Calculated properties

At the PBEsol level, Ca₂Mg₃Ag (space group P6₃/mmc) shows a formation energy of -0.19 eV per atom.

According to r2SCAN+rVV10, WIrCo2 (space group Cmcm) (remark: doubtful: it includes the strain energy of another functional's geometry) has a formation energy of -0.11 eV per atom.

According to r2SCAN, Co₁₀InRh₃Ni₂ (space group Pm) has a formation energy of 0.07 eV per atom.

According to WC, NaAlSi (space group P4/nmm) has a formation energy of -0.10 eV per atom.

According to r2SCAN, Yb₄H₄Br₃Cl (space group I4mm) has a formation energy of -1.57 eV per atom.

According to HSE06, Na2TlAs (space group P21/m) has a formation energy of -0.35 eV per atom.

According to r2SCAN, PdTl₂Br₄Cl₂ (space group I4/mmm) has a formation energy of -0.83 eV per atom.

At the LDA level, ordered In₀.₂₅Ga₀.₇₅Te₀.₂₅Se₀.₇₅ (space group Cm) (remark: doubtful: it includes the strain energy of another functional's geometry) shows a formation energy of -0.45 eV per atom.